Calculated properties

Formula	Symmetry	Theory	Result
C14H14Cl2CuN2	P-1	r²SCAN+rVV10	H–C nearest-neighbor distance 1.08 Å; N–C nearest-neighbor distance 1.29 Å; shortest C–C distance 1.39 Å; N–Cu nearest-neighbor distance 1.97 Å; Cu–Cl nearest-neighbor distance 2.21 Å
NpBr$_{4}$	C2/m, #12	r²SCAN+rVV10	Np–Br nearest-neighbor distance 2.64 Å
Zr$_{5}$ScN$_{6}$	C2/m, #12	r²SCAN	Sc–N nearest-neighbor distance 2.25 Å; Zr–N nearest-neighbor distance 2.27 Å
2H-GaAs	-	r²SCAN	Ga–As nearest-neighbor distance 2.45 Å
TlPdCe	P$\bar{6}$2m, #189	r²SCAN	Pd–Tl nearest-neighbor distance 2.86 Å; Ce–Pd nearest-neighbor distance 3.11 Å
C$_{8}$H$_{6}$CdCl$_{2}$N$_{4}$	Cmcm, #63	r²SCAN+rVV10	C–H nearest-neighbor distance 1.08 Å; C–N nearest-neighbor distance 1.33 Å; shortest N–N distance 1.33 Å; shortest C–C distance 1.39 Å; Cd–N nearest-neighbor distance 2.36 Å; Cd–Cl nearest-neighbor distance 2.59 Å
Zr$_{4}$N$_{5}$	C2/m, #12	r²SCAN	Zr–N nearest-neighbor distance 2.10 Å
TcSO$_{6}$F	P2$_{1}$/c, #14	r²SCAN+rVV10	S–O nearest-neighbor distance 1.45 Å; S–F nearest-neighbor distance 1.54 Å; Tc–O nearest-neighbor distance 1.67 Å